Computed values

[r2SCAN+rVV10] clean (110) surface of tungsten, tricarbonyl(trimethylenemethane)ruthenium adsorbed on a full inhibitor layer of ethanol (bound by EtOH → C2H5O* + ½ H2; 6.7 per nm²), less one molecule per cell,, A = 1.48 nm² per cell (remark: it binds more strongly between the inhibitors; the reference layer relaxed to a lower form): nearest-neighbor distance from the molecule's O to inhibitor H = 2.59 Å, vertical distance of the precursor's Ru above the undisturbed layer's highest heavy atom = 2.9 Å, net charge of the adsorbed molecule by Bader charge analysis = -0.02 e
[r2SCAN+rVV10] amorphous SiO2 with 4.1 OH per nm², tricarbonyl(trimethylenemethane)ruthenium adsorbed on a full inhibitor layer of butanoic acid (bound by nPrCOOH + OH* → C4H7O2* + H2O; 3.4 per nm²), less one molecule per cell,, 1.45 nm² cell (remark: one patch of a glass that a learned potential made; the slab has a lower form): nearest-neighbor distance from the molecule's O to inhibitor H = 2.55 Å, vertical distance of the precursor's Ru above the undisturbed layer's highest heavy atom = -0.5 Å, net charge of the adsorbed molecule by Bader charge analysis = 0.00 e
[r2SCAN+rVV10] bare TiN(100), MoO2Cl2 adsorbed on a full inhibitor layer of benzotriazole (bound by benzotriazole → C6H4N3* + ½ H2; 5.0 per nm²), less one molecule per cell,, 1.78 nm² cell (remark: it binds more strongly between the inhibitors; its electronic state is in doubt): nearest-neighbor distance from the molecule's O to inhibitor H = 2.48 Å, vertical distance of the precursor's Mo above the undisturbed layer's highest heavy atom = 2.7 Å, net charge of the adsorbed molecule by Bader charge analysis = -0.26 e